First-principles data

YPd4Au8 [No. 139]
functional: r2SCAN
unscreened plasma energy of free electrons: 4.65 eV
least unscreened plasma energy over polarisations: 4.15 eV
plasmonic quality −ε1/ε2 at 633 nm: 0.29
sunlight absorbed by an opaque piece: 37 %
daylight through a 10 nm film: 27 %
width of hyperbolic range: 0.00 eV

LaYInAl [No. 216]
functional: r2SCAN
unscreened plasma energy of free electrons: 3.61 eV
lowest plasmon: 12.39 eV
plasmonic quality −ε1/ε2 at 633 nm: 0.19
sunlight absorbed by an opaque piece: 39 %
daylight through a 10 nm film: 19 %
mean interband ε2 from 800 to 2500 nm: 32

LaZn2Ge2 [No. 139]
functional: r2SCAN
unscreened plasma energy of free electrons: 6.52 eV
least unscreened plasma energy over polarisations: 2.89 eV
lowest plasmon: 13.62 eV
plasmonic quality −ε1/ε2 at 633 nm: 0.34
sunlight absorbed by an opaque piece: 33 %
daylight through a 10 nm film: 21 %

Pd4Ag3Al [No. 139]
functional: r2SCAN
unscreened plasma energy of free electrons: 5.42 eV
least unscreened plasma energy over polarisations: 5.18 eV
plasmonic quality −ε1/ε2 at 633 nm: 0.34
sunlight absorbed by an opaque piece: 34 %
daylight through a 10 nm film: 28 %
width of hyperbolic range: 0.00 eV

V4AuGeC2 [No. 187]
functional: r2SCAN
unscreened plasma energy of free electrons: 3.41 eV
least unscreened plasma energy over polarisations: 2.70 eV
lowest plasmon: 13.32 eV
plasmonic quality −ε1/ε2 at 633 nm: 0.18
sunlight absorbed by an opaque piece: 41 %
daylight through a 10 nm film: 23 %

Sr2ZnAl3 [No. 25]
functional: r2SCAN
unscreened plasma energy of free electrons: 4.47 eV
least unscreened plasma energy over polarisations: 3.09 eV
lowest plasmon: 11.59 eV
plasmonic quality −ε1/ε2 at 633 nm: 0.54
sunlight absorbed by an opaque piece: 41 %
daylight through a 10 nm film: 43 %

Zn2Ga5Al2 [No. 2]
functional: r2SCAN
unscreened plasma energy of free electrons: 8.19 eV
least unscreened plasma energy over polarisations: 7.64 eV
lowest plasmon: 13.94 eV
plasmonic quality −ε1/ε2 at 633 nm: 1.2
sunlight absorbed by an opaque piece: 15 %
daylight through a 10 nm film: 8 %

Ni5Cu6Zn [No. 65]
functional: r2SCAN
unscreened plasma energy of free electrons: 4.71 eV
least unscreened plasma energy over polarisations: 4.58 eV
lowest plasmon: 13.27 eV
plasmonic quality −ε1/ε2 at 633 nm: 0.54
sunlight absorbed by an opaque piece: 33 %
daylight through a 10 nm film: 27 %

LaRh2Al9 [No. 191]
functional: r2SCAN
unscreened plasma energy of free electrons: 2.38 eV
lowest plasmon: 15.09 eV
plasmonic quality −ε1/ε2 at 633 nm: 0.12
sunlight absorbed by an opaque piece: 41 %
daylight through a 10 nm film: 15 %
width of hyperbolic range: 0.00 eV

La4NiPt2 [No. 12]
functional: r2SCAN
unscreened plasma energy of free electrons: 2.92 eV
least unscreened plasma energy over polarisations: 2.52 eV
lowest plasmon: 11.13 eV
plasmonic quality −ε1/ε2 at 633 nm: 0.06
sunlight absorbed by an opaque piece: 44 %
daylight through a 10 nm film: 29 %

Ta2Co2Pd [No. 127]
functional: r2SCAN
unscreened plasma energy of free electrons: 2.89 eV
least unscreened plasma energy over polarisations: 2.30 eV
lowest plasmon: 16.03 eV
sunlight absorbed by an opaque piece: 44 %
daylight through a 10 nm film: 19 %
width of hyperbolic range: 0.00 eV

Pd6Al [R-3m]
functional: r2SCAN
unscreened plasma energy of free electrons: 4.28 eV
least unscreened plasma energy over polarisations: 4.11 eV
plasmonic quality −ε1/ε2 at 633 nm: 0.53
sunlight absorbed by an opaque piece: 32 %
daylight through a 10 nm film: 27 %
width of hyperbolic range: 0.00 eV